A surface In atom (bonded to 4 O; 1.1 Å below the surface's top heavy atom) of bare amorphous InGaZnO4 was studied in HSE06 ΔSCF on r2SCAN+rVV10 geometries (remark: its lab check passed, but had no case like this; one small patch, and a learned potential made the glass), where its core-level In 3d5/2 binding-energy shift (relative to the substrate's own line) equals -0.20 eV.